1. Ba8Pt3Ag in #166: r2SCAN+rVV10 shear modulus 6.3 GPa, Young's modulus 16.5 GPa, Poisson ratio 0.31, density 5.48 g/cm³, hydrostatic bulk modulus 13.0 GPa, universal anisotropy index 1.2
2. LaRhAl11 in #12: r2SCAN shear modulus 48.1 GPa, Young's modulus 123 GPa, Poisson ratio 0.28, density 4.01 g/cm³, hydrostatic bulk modulus 92.6 GPa, universal anisotropy index 0.54
3. Li5NCl2 in #166: r2SCAN shear modulus 29.8 GPa, Young's modulus 71.6 GPa, Poisson ratio 0.20, density 1.83 g/cm³, hydrostatic bulk modulus 40.0 GPa, universal anisotropy index 0.10
4. FeSnRuO6 in P42nm: r2SCAN+U shear modulus 92.9 GPa, Young's modulus 243 GPa, Poisson ratio 0.31, density 6.18 g/cm³, hydrostatic bulk modulus 207 GPa, universal anisotropy index 2.1
5. BaCuAl3 in #107: r2SCAN shear modulus 38.8 GPa, Young's modulus 95.1 GPa, Poisson ratio 0.23, density 4.26 g/cm³, hydrostatic bulk modulus 57.9 GPa, universal anisotropy index 0.97
6. Pt3Ga in #140: r2SCAN shear modulus 63.6 GPa, Young's modulus 175 GPa, Poisson ratio 0.38, density 18.2 g/cm³, hydrostatic bulk modulus 233 GPa, universal anisotropy index 0.58
7. Nb6VPd in #139: r2SCAN shear modulus 48.1 GPa, Young's modulus 132 GPa, Poisson ratio 0.37, density 8.65 g/cm³, hydrostatic bulk modulus 172 GPa, universal anisotropy index 0.08
8. RhPtCuGa in #216: r2SCAN shear modulus 71.2 GPa, Young's modulus 192 GPa, Poisson ratio 0.35, density 13.3 g/cm³, hydrostatic bulk modulus 217 GPa, universal anisotropy index 1.3